Calculated properties

r2SCAN+U predicts that Bi3Mn2Sb3O14 (11-20) (space group R-3m) (outermost layer half a layer of Bi2Sb2, subsurface 2 O) has an outward relaxation of surface Bi atoms relative to the slab center of -0.12 Å and an outward relaxation of surface Sb atoms relative to the slab center of -0.12 Å.

r2SCAN meta-GGA gives SrCaAu4 (10-12) (space group P6/mmm) (outermost layer Au, subsurface Au and SrCa) an outward relaxation of surface Au atoms relative to the slab center of -0.26 Å.